DFT results

| formula | case | functional | remark | result |
|---|---|---|---|---|
| amorphous Al2O3 with 7.2 OH per nm² | inhibitor layer of butylamine (bound by BuNH2 + OH* → C4H10N* + H2O), 1.11 nm² cell | r2SCAN+rVV10 | this method missed its lab check on layers' densities and losses; one patch of a glass that a learned potential made; some protons have moved; the slab has a lower form | ΔE_rxn per added molecule, 0 → 0.9 nm⁻² 0.06 eV; ΔE_rxn per added molecule, 0.9 → 1.8 nm⁻² -0.42 eV; ΔE_rxn per added molecule, 1.8 → 2.7 nm⁻² 0.29 eV |
| adsorbate-free Cu(111) surface | ordered monolayer of the phosphonic acid C4H11O3P (R-PO(OH)2 → RPO3* + H2, R = butyl) | optB88-vdW on rev-vdW-DF2 geometries | not checked against measurements; a small difference, which magnifies errors | differential reaction energy per molecule from 3.64 to 4.55 molecules/nm² (negative = favorable) -2.8 eV |
| a-HfO2 (6.7 OH/nm²) | inhibitor layer of trimethylamine (bound by NMe3 → NMe3*), 1.19 nm² supercell | r2SCAN+rVV10 | this method missed its lab check on layers' densities and losses; one more molecule would fit; one patch of a glass that a learned potential made; this layer may not form | ΔE_rxn per added molecule, 0.8 → 1.7 nm⁻² -0.73 eV; ΔE_rxn per added molecule, 1.7 → 2.5 nm⁻² -0.57 eV |
| a-SiO2 (4.1 OH/nm²) | inhibitor layer of (3-aminopropyl)triethoxysilane (bound by APTES + H* → SiC7H18NO2* + C2H6O), 1.45 nm² supercell | HSE06-D3(BJ)//r2SCAN+rVV10 | r2SCAN+rVV10 missed its lab check on layers' densities and losses; one patch of a glass that a learned potential made; the slab has a lower form | ΔE_rxn per added molecule, 0 → 0.7 nm⁻² -1.52 eV; ΔE_rxn per added molecule, 0.7 → 1.4 nm⁻² -1.36 eV; ΔE_rxn per added molecule, 1.4 → 2.1 nm⁻² -0.26 eV |
| bare W(110) | ordered monolayer of the amine C10H6F17N (R-NH2 → RNH2*, R = 1H,1H,2H,2H-perfluorodecyl) | rev-vdW-DF2 | not checked against measurements; a small difference, which magnifies errors | differential reaction energy per molecule from 2.36 to 2.83 molecules/nm² (negative = favorable) -2.3 eV; differential reaction energy per molecule from 2.83 to 3.54 molecules/nm² (negative = favorable) -1.4 eV |
| adsorbate-free Ru(0001) surface | ordered monolayer of the alcohol C12H26O (R-OH → RO* + ½ H2, R = dodecyl) | rev-vdW-DF2 | not checked against measurements; a small difference, which magnifies errors | differential reaction energy per molecule from 3.97 to 4.54 molecules/nm² (negative = favorable) -1.6 eV; differential reaction energy per molecule from 4.54 to 5.29 molecules/nm² (negative = favorable) -1.2 eV |
| Mo(110) (clean surface) | inhibitor layer of hexamethyldisilazane (bound by SiMe3(NHSiMe3) → SiC3H10N* + SiC3H9*), 1.54 nm² supercell | rev-vdW-DF2//r2SCAN+rVV10 | r2SCAN+rVV10 missed its lab check on layers' densities and losses | ΔE_rxn per added molecule, 0 → 0.7 nm⁻² -2.29 eV; ΔE_rxn per added molecule, 0.7 → 1.3 nm⁻² -2.22 eV; ΔE_rxn per added molecule, 1.3 → 2 nm⁻² 0.69 eV |